Calculations on a C atom (in C6H18HfN3; bonded to 3 H and N; one of 6 alike) of reacted Hf(NMe2)4 (split into C6H18HfN3 (on Hf and O) and C2H7N (with H from the slab, with no bond to the surface)) on monoclinic HfO2(-111) hydroxylated to 2.3 bridged and 2.3 terminal OH groups/nm² (0.76 nm⁻² coverage) with PBEsol ΔSCF on r²SCAN+rVV10 geometries (remark: its lab check passed, but had no case like this; other products may be lower) yield a core-level C 1s binding energy (from the vacuum level of the adsorbate-free surface, calibrated to one measured line) of 290.60 eV.
Calculations on gaseous BFCl⁺ (singlet, cation of: chlorofluoroboron) with ωB97X-D3(BJ) yield a Hirshfeld charge on the B atom of 0.64 e, a Hirshfeld charge on the F atom of 0.04 e and a Hirshfeld charge on the Cl atom of 0.32 e.
Calculations on one Cl atom captured by the Al monovacancy in NiAl [#221] (Cl neighbouring 8 Ni and 5 Al, vacancy creation included, Cl from HCl precursor giving off H2, Al removed to its elemental phase) with RPBE on rescaled r²SCAN geometries (remark: not checked against measurements) yield a solution energy (without zero-point energy) of 4.84 eV and a solution energy (with zero-point energy from r2SCAN) of 4.82 eV.
With DFT-HSE06, we obtain for an extra hydrogen atom in an interstitial position near the Al2O3/SiC(0001) boundary (4H polytype) (5.2 Å into the 4H-SiC from interface 1, the Si face, (0001), of 4H-SiC against Al2O3, bonded to 1 C + 1 Si at charge +1, bonded to 4 Si at charge -1) (remark: one site in one model; a metastable level; this method missed its lab check) a transition level above valence band of amorphous Al2O3 (0/-1) of 2.62 eV and a transition level below conduction band of amorphous Al2O3 (0/-1) of 2.82 eV.
Calculations on substitutional Au (Au_{Si}) in Si (charge +1, spin 1, about Cs symmetry, nucleus: Si with 4 Si at 2.35 to 2.36 Å, 5.94 Å from the atom with the most spin, mean of 2 alike) with DFT-HSE06 (remark: the ground state is unsure; the isotropic part lacks core polarization) yield an isotropic ²⁹Si hyperfine coupling a of -8.95 MHz and an axial ²⁹Si hyperfine coupling b (A∥ = a + 2b) of -2.41 MHz.
Calculations on solid Hf(C16H20)(BH4)2 (C16H20 has SMILES CC(C)(c1ccc[cH-]1)C(C)(C)c1ccc[cH-]1) (molecular crystal, P-1 symmetry, primitive-cell Z = 2, hypothetical structure with the Zr analogue as template) with r²SCAN-D4//rev-vdW-DF2 (remark: the same calculation in rev-vdW-DF2 missed its lab check on differences between like compounds) yield a static sublimation energy (no vibrations) of 113.4 kJ/mol, a sublimation enthalpy at 298 K (estimated as the static energy minus 2RT) of 108.5 kJ/mol and a D4 dispersion part of the static sublimation energy of 65.8 kJ/mol.
With PBEsol ΔSCF on r²SCAN+rVV10 geometries, we obtain for a Cl atom (bonded to Zn, and to Cu of the surface; one of 2 alike) of intact adsorbed ZnCl2 on bare Cu(111) surface (1.14 nm⁻² coverage) (remark: its lab check passed, but had no case like this; at best metastable, as a reacted form is lower) a core-level Cl 2p3/2 binding energy (from the Fermi level, calibrated to one measured line) of 198.02 eV.
With r²SCAN+rVV10, we obtain for AlMe2Cl adsorbed on fluorinated β-Ga2O3(010), with 2.9 terminal F and 8.7 bridging F per nm² (coverage 0.73 per nm², reacted: split into AlCH3 (on F and O), CH3 (on Ga) and Cl (on Ga), 1 Al-C and 1 Al-Cl bonds opened) (remark: not checked against measurements; counts from the monomer, though the vapour can be largely dimers; the surface is metastable, as it has a lower form; other products may be lower) a reactive adsorption energy from the gas (negative if exothermic) of -3.58 eV.
With optB88-vdW//rev-vdW-DF2, we obtain for the reaction Ta(cyclo[CCHCHCHCH])(Cp)* → Ta(Cp)* + cyclo[CCHCHCHCH]* on Si-terminated TaSi2(10-12) (remark: the same calculation in rev-vdW-DF2 missed its lab check) an activation barrier from the adsorbed reactant of 0.81 eV.
With rev-vdW-DF2//r²SCAN+rVV10, we obtain for the reaction Zr(hfac)* + 3 F* → Zr vacancy + ZrF3(hfac)(g) at a top Zr atom (originally bonded to 6 F) on beta-ZrF4 (-111) (surface unit cell of 1.80 nm²) (remark: not checked against measurements) a desorption energy of the etch product of 2.02 eV.
Calculations on a vacant Si site near the boundary between Si3N4 and a Si(001) substrate (at a depth of 9.3 Å in the Si from interface 2, site bound to 4 Si, Fermi energy at the Si valence band edge, Si as reference state) with DFT-r2SCAN (remark: one site in one model; not checked against measurements) yield a formation energy (charge -2) of 5.13 eV.
Calculations on an In atom (bonded to 6 O; 3.55 Å from the defect) at an O vacancy holding one H (charge -1; as H on metal; the missing O was bonded to 2 In, 1 Ga and 1 Zn; nearest metals Ga at 1.8 Å, Zn at 1.9 Å, In at 2.3 Å, In at 3.5 Å and In at 3.6 Å) in amorphous InGaZnO4 (cooled at 270 K/ps) with LAK on r²SCAN geometries (remark: such values missed their lab check, which had only other elements; a learned potential made the glass; metals trap two of the electrons, and in HSE06 such forms are almost never as stable as charge +1; includes a lasting rearrangement of the glass) yield a quadrupole coupling C_Q of ¹¹⁵In of 113 MHz.